DFT results

Formula	Symmetry	Functional	Volume-normalised absorption cross-section of a small spherical particle in water over 400–700 nm [μm²/μm³]	Volume-normalised absorption cross-section of a small spherical particle in water over 700–1350 nm [μm²/μm³]
NbNi6Sc	Pmm2	r²SCAN	11	3.7
LaAu4Ga4	P42/nmc	r²SCAN	13	3.8
Al2Cu3Pd4	P-3m1	r²SCAN	28	3.3
Ba2Cu3Ge5	Ibam	r²SCAN	16	6.2
Ga3Ni2Sr3	Cmcm	r²SCAN	27	6.7
C2ScW	P63/mmc	r²SCAN	10	7.5
AuInRh2	P4/mmm	r²SCAN	17	4.9
AlCu2Ni	Pmmn	r²SCAN	23	4.3